[DFT-r2SCAN] Mg5MoRh6 (space group Immm): L* (CIELAB colour) = 82, CIE 1976 a* coordinate = -1, color parameter b* = -1, CIELAB chroma C* = 2
[DFT-r2SCAN] Ca2FeAuN (space group P4/mmm): L* (CIELAB colour) = 76, CIE 1976 a* coordinate = -7, color parameter b* = 3, CIELAB chroma C* = 8
[DFT-r2SCAN] Ca4Ga3 (space group R-3m): L* (CIELAB colour) = 82, CIE 1976 a* coordinate = 3, color parameter b* = 2, CIELAB chroma C* = 3
[DFT-r2SCAN] Ba3Au4Zn2Al2 intermetallic (space group P-3m1): L* (CIELAB colour) = 80, CIE 1976 a* coordinate = 1, color parameter b* = 3, CIELAB chroma C* = 4
[DFT-r2SCAN] Sr2Pd4As3P (space group P-4m2): L* (CIELAB colour) = 78, CIE 1976 a* coordinate = -1, color parameter b* = 27, CIELAB chroma C* = 27
[DFT-r2SCAN] TiV5Ga2 intermetallic (space group P-4m2): L* (CIELAB colour) = 80, CIE 1976 a* coordinate = -2, color parameter b* = 1, CIELAB chroma C* = 2
[DFT-r2SCAN] La2NiPd3Al4 (space group P-4m2): L* (CIELAB colour) = 79, CIE 1976 a* coordinate = 3, color parameter b* = 5, CIELAB chroma C* = 6
[DFT-r2SCAN] Mn2NiPd5 intermetallic (space group I4/mmm): L* (CIELAB colour) = 80, CIE 1976 a* coordinate = -1, color parameter b* = -4, CIELAB chroma C* = 4
[r2SCAN+rVV10] Y4BiPTe2 (space group P2/m): L* (CIELAB colour) = 61, CIE 1976 a* coordinate = -1, color parameter b* = -1, CIELAB chroma C* = 2
[DFT-r2SCAN] Mg3CuZn2 intermetallic (space group Cmmm): L* (CIELAB colour) = 94, CIE 1976 a* coordinate = 1, color parameter b* = 3, CIELAB chroma C* = 3
[DFT-r2SCAN] Ta4SiC2P (space group P-6m2): L* (CIELAB colour) = 79, CIE 1976 a* coordinate = 0.00, color parameter b* = 5, CIELAB chroma C* = 5
[DFT-r2SCAN] Sc3Rh7As4 (space group C2/m): L* (CIELAB colour) = 78, CIE 1976 a* coordinate = 0.00, color parameter b* = 3, CIELAB chroma C* = 3
[DFT-r2SCAN] CoNiCuGa (space group F-43m): L* (CIELAB colour) = 82, CIE 1976 a* coordinate = 1, color parameter b* = 11, CIELAB chroma C* = 11
[r2SCAN+rVV10] Ca4SbAs2 (space group I-42d): L* (CIELAB colour) = 58, CIE 1976 a* coordinate = -5, color parameter b* = -15, CIELAB chroma C* = 16
[r2SCAN+rVV10] platinum gold telluride (Pt3Au3Te8) (space group R-3m): L* (CIELAB colour) = 73, CIE 1976 a* coordinate = 0.00, color parameter b* = -3, CIELAB chroma C* = 3
[DFT-r2SCAN] PrPtAl intermetallic (space group Pnma): L* (CIELAB colour) = 78, CIE 1976 a* coordinate = 0.00, color parameter b* = 5, CIELAB chroma C* = 5
[DFT-r2SCAN] HfTiMnFe intermetallic (space group F-43m): L* (CIELAB colour) = 73, CIE 1976 a* coordinate = -3, color parameter b* = 3, CIELAB chroma C* = 4
[DFT-r2SCAN] BaCd intermetallic (space group Pm-3m): L* (CIELAB colour) = 81, CIE 1976 a* coordinate = -8, color parameter b* = -2, CIELAB chroma C* = 8
[DFT-r2SCAN] Y2RhPt (space group Pmc21): L* (CIELAB colour) = 77, CIE 1976 a* coordinate = 2, color parameter b* = -1, CIELAB chroma C* = 2
[DFT-r2SCAN] CaPd2Sn intermetallic (space group P63/mmc): L* (CIELAB colour) = 76, CIE 1976 a* coordinate = -1, color parameter b* = 15, CIELAB chroma C* = 15
[DFT-r2SCAN] scandium nickel silicide (ScNiSi3) (space group Cmmm): L* (CIELAB colour) = 77, CIE 1976 a* coordinate = 0.00, color parameter b* = 0.00, CIELAB chroma C* = 0.00
[DFT-r2SCAN] ScYCSe (space group P-3m1): L* (CIELAB colour) = 68, CIE 1976 a* coordinate = -3, color parameter b* = 5, CIELAB chroma C* = 6
[DFT-r2SCAN] NdIr2 intermetallic (space group Fd-3m): L* (CIELAB colour) = 85, CIE 1976 a* coordinate = 2, color parameter b* = 5, CIELAB chroma C* = 5
[DFT-r2SCAN] Ca2AgZn16 intermetallic (space group R3m): L* (CIELAB colour) = 86, CIE 1976 a* coordinate = 0.00, color parameter b* = -3, CIELAB chroma C* = 3
[DFT-r2SCAN] EuPd2Al3 intermetallic (space group P6/mmm): L* (CIELAB colour) = 80, CIE 1976 a* coordinate = 1, color parameter b* = 9, CIELAB chroma C* = 9
[DFT-r2SCAN] EuZrSe3 (space group Pnma): L* (CIELAB colour) = 64, CIE 1976 a* coordinate = -1, color parameter b* = -7, CIELAB chroma C* = 7
[DFT-r2SCAN] V4W4Mo3 (space group C2/m): L* (CIELAB colour) = 80, CIE 1976 a* coordinate = 1, color parameter b* = 1, CIELAB chroma C* = 1
[DFT-r2SCAN] Hf2Mn2Al intermetallic (space group P4/mbm): L* (CIELAB colour) = 79, CIE 1976 a* coordinate = 0.00, color parameter b* = 3, CIELAB chroma C* = 3
[DFT-r2SCAN] Mg5Au4Al4 intermetallic (space group I4/m): L* (CIELAB colour) = 90, CIE 1976 a* coordinate = 0.00, color parameter b* = 1, CIELAB chroma C* = 1
[DFT-r2SCAN] Sc2Mg2Zn15 intermetallic (space group R-3m): L* (CIELAB colour) = 84, CIE 1976 a* coordinate = -2, color parameter b* = -3, CIELAB chroma C* = 3
[DFT-r2SCAN] Y2HfAl9 (space group P4/mmm): L* (CIELAB colour) = 80, CIE 1976 a* coordinate = -2, color parameter b* = -1, CIELAB chroma C* = 2
[DFT-r2SCAN] lanthanum gold germanide (LaAu2Ge2) (space group I4/mmm): L* (CIELAB colour) = 78, CIE 1976 a* coordinate = -1, color parameter b* = 1, CIELAB chroma C* = 2